Simulation summary

The reaction O-H* + HfCl4 → O-HfCl3* + HCl at a full inhibitor layer of acetic acid (bound by AcOH + OH* → C2H3O2* + H2O; 6.7 per nm²), less one molecule per cell, on amorphous HfO2 with 6.7×10¹⁴ OH/cm² (1.19 nm² supercell, gas pressure 10 Pa) was studied in transition-state theory on HSE06-D3(BJ)//r2SCAN+rVV10 (remark: not checked against measurements; from a constrained structure, not a true saddle; one patch of a glass that a learned potential made; with estimated vibrations), where its Arrhenius activation energy of the reaction from the adsorbed state at 250 °C equals 1.77 eV, its log10[k(250 °C)/s⁻¹] for the adsorbed precursor state reacting equals -3.9 and its base-10 logarithm of the reactive sticking coefficient, 250 °C equals -5.0. The reaction aniline → NHPh* + H* (by N-H scission, opening one of the surface's Si-O bonds) on a-SiO2 surface terminated by 4.1 Si-CH3 nm⁻² (1.45 nm² supercell, gas pressure 10 Pa) was studied in transition-state theory on optB88-vdW//r2SCAN+rVV10 (remark: r2SCAN+rVV10 missed its lab check on sticking probabilities; may include the release of crowding strain; one patch of a glass that a learned potential made; the saddle covers only part of the step; the slab may have a lower form), where its Arrhenius activation energy of the reaction from the adsorbed state at 250 °C equals 1.28 eV, its log10[k(250 °C)/s⁻¹] for the adsorbed precursor state reacting equals -0.8, its log10 of the rate constant of the reverse reaction in s⁻¹ at 250 °C equals 5.9 and its log10 of the one-way (forward) rate per site in s⁻¹ at 250 °C, with no reverse reaction equals -4.4. Within transition-state theory on optB88-vdW//r2SCAN+rVV10, the reaction C6H17N2Si* + H2 → SiMe2(NMe2)2 + H* at a full inhibitor layer of bis(dimethylamino)dimethylsilane (bound by SiMe2(NMe2)2 → SiC6H17N2* + ½ H2; 1.9 per nm²) on clean ruthenium (0001) surface (1.57 nm² supercell, gas pressure 10 Pa) (remark: r2SCAN+rVV10 missed its lab check on layers' densities and losses; the reference surface relaxed to a lower form) is found to have an Arrhenius activation energy of the reaction from the adsorbed state at 250 °C of 0.42 eV, a log10[k(250 °C)/s⁻¹] for the adsorbed precursor state reacting of 8.0, a log10 of the rate constant of the reverse reaction in s⁻¹ at 250 °C of 5.3, an Arrhenius desorption energy E_des of the gaseous product, T = 250 °C of 1.04 eV, a lg(k_des/s⁻¹) for gaseous product desorption, T = 250 °C of 11.3 and a base-10 logarithm of the reactive sticking coefficient, 250 °C of -5.7. Within transition-state theory on HSE06-D3(BJ)//r2SCAN+rVV10, the reaction [C6H5N]H* + Ru(EtCp)2 → [C6H5N]Ru(EtCp)* + EtCpH (Ru(EtCp)2 = bis(ethylcyclopentadienyl)ruthenium) at a full inhibitor layer of aniline (bound by aniline + OH* → C6H6N* + H2O; 4.5 per nm²), less one molecule per cell, on amorphous Al2O3 with 7.2×10¹⁴ OH/cm² (1.11 nm² supercell, gas pressure 10 Pa) (remark: not checked against measurements; a higher saddle may lie on the way; crowded by its periodic images; one patch of a glass that a learned potential made; the slab has a lower form; with estimated vibrations) is found to have an Arrhenius activation energy of the reaction from the adsorbed state at 250 °C of 4.11 eV and a log10[k(250 °C)/s⁻¹] for the adsorbed precursor state reacting of -27.7. Within transition-state theory on rev-vdW-DF2//r2SCAN+rVV10, the reaction [C2H2O2]H* + RuO4 → [C2H2O2]ORuO2(OH)* at a full inhibitor layer of acetic acid (bound by AcOH + NH2* → C2H3O2* + NH3; 4.3 per nm²), less one molecule per cell, on a-Si3N4 with 4.3 NH2/nm² and 4.3 NH/nm² (1.16 nm² supercell, gas pressure 10 Pa) (remark: not checked against measurements; its edge-sharing tetrahedra may be unusually reactive; one patch of a glass that a learned potential made; the slab has a lower form; with estimated vibrations) is found to have an Arrhenius activation energy of the reaction from the adsorbed state at 250 °C of 1.21 eV, a log10[k(250 °C)/s⁻¹] for the adsorbed precursor state reacting of 0.1, a log10 of the rate constant of the reverse reaction in s⁻¹ at 250 °C of -0.3 and a base-10 logarithm of the reactive sticking coefficient, 250 °C of -11.1. The reaction HfCl4 → HfCl3* + Cl* at a full inhibitor layer of butylphosphonic acid (bound by BuPO3H2 → PC4H10O3* + ½ H2; 5.4 per nm²) on clean tungsten (110) surface (1.48 nm² supercell, gas pressure 10 Pa) was studied in transition-state theory on optB88-vdW//r2SCAN+rVV10 (remark: not checked against measurements; from a constrained structure, not a true saddle; the inhibitors move aside, over an unknown barrier; the top may be a constrained point on the way into the layer; with estimated vibrations), where its Arrhenius activation energy of the reaction from the adsorbed state at 250 °C equals 1.97 eV, its log10[k(250 °C)/s⁻¹] for the adsorbed precursor state reacting equals -6.8 and its log10 of the one-way (forward) rate per site in s⁻¹ at 250 °C, with no reverse reaction equals -14.7.